DFT results

Q: What does DFT (r2SCAN) give for VNi2Ga (I4/mmm)?
A: The density of states within about 0.2 eV of the Fermi level is 0.772 states/eV per atom and the mean Fermi velocity is 2.342 10⁵ m/s.

Task: estimate the r²SCAN+rVV10 result for the (010) surface of RuRhTe4 (P21/c) (12.8 Å film).
Answer: density of states within about 0.2 eV of the Fermi level 0.449 states/eV per atom

Task: estimate the AM05 result for the (010) surface of NbWAl6 (C2/m) (9.7 Å film).
Answer: density of states within about 0.2 eV of the Fermi level 0.319 states/eV per atom

Q: What does hybrid DFT (HSE06) give for tetragonal ZnPt2ScSr (I-4m2)?
A: The density of states within about 0.2 eV of the Fermi level is 0.403 states/eV per atom.

Task: estimate the DFT (r2SCAN) result for a (100)-oriented surface of orthorhombic Co5Fe2Ge (Pbam) (thickness t = 4.9 Å).
Answer: density of states within about 0.2 eV of the Fermi level 0.515 states/eV per atom, spin polarisation near the Fermi level -36.87 % and largest spin moment on one atom 3.220 μB

Q: What does DFT (PBEsol) give for trigonal Ga2BaGe2 (P-3m1)?
A: The density of states within about 0.2 eV of the Fermi level is 0.245 states/eV per atom.

Task: estimate the DFT (r2SCAN) result for the (110) surface of Fe4Pd4Ni (I4/mmm) (11.4 Å film).
Answer: density of states within about 0.2 eV of the Fermi level 0.680 states/eV per atom, spin polarisation near the Fermi level -64.69 % and largest spin moment on one atom 3.294 μB

Task: estimate the hybrid DFT (HSE06) result for a (110)-oriented surface of cubic RhNb3 (Fm-3m) (thickness t = 9.0 Å).
Answer: density of states within about 0.2 eV of the Fermi level 0.623 states/eV per atom